- amorphous SiO2 surface carrying 4.1 × 10¹⁴ OH/cm², band of the Si-O stretch of O bonded to Hf and Si (mixed with the antisymmetric Hf-O stretch of O bonded to Hf and Si; Si-O stretch of OH bonded to Si; the lower in wavenumber of 2 such; one mode per cell) at the reacting site after the step O-H* + O-HfI3* → (O)2HfI2* + HI (earlier: HfI4 binds at O-H and loses I as HI), cell area 1.5 nm²: rev-vdW-DF2 (remark: one small patch, and a learned potential made the glass; the product may have lower forms) mean bond length ⟨r⟩ of the stretching bonds 1.629 Å
- Ru(0001) surface with a (2×2) overlayer of O in hcp hollows at 0.25 ML coverage, band of the C-H stretch of CH3 bonded to Al and Ru (the higher in wavenumber of 2 such; one mode per cell) at the reacting site after the step AlMe3 → AlMe2* + Me*, cell area 1.0 nm²: rev-vdW-DF2 (remark: the product may have lower forms) mean bond length ⟨r⟩ of the stretching bonds 1.107 Å
- bare Rh(111) surface, band of the C-H stretch of CH3 bonded to two Rh (the lower in wavenumber of 2 such; one mode per cell) at the reacting site after the step AlMe3 → AlMe2* + Me*, cell area 1.0 nm²: PBEsol (remark: the product may have lower forms) mean bond length ⟨r⟩ of the stretching bonds 1.195 Å
- SH/H-terminated Ge(100)-(2×1) (one of each per dimer, all SH on the same side of the dimer row), band of the Ge-S stretch of SH bonded to Ge (one mode per cell) at the reacting site after the step S-H* + MoO2Cl2 → S-MoO2Cl* + HCl, cell area 1.3 nm²: r2SCAN+rVV10 (remark: the product may have lower forms) mean bond length ⟨r⟩ of the stretching bonds 2.236 Å, longitudinal Cartesian force constant between the bonded atoms 10.7 eV/Å²